Calculated properties

galena (PbS) [Fm-3m], Cr_Pb defect by DFT-HSE06 (remark: spin-orbit coupling matters here, and is left out; less sure for a partly filled d or f shell; this method missed its lab check) -> (+/0) charge transition level above the VBM 0.28 eV, (+/0) charge transition level below the CBM 0.53 eV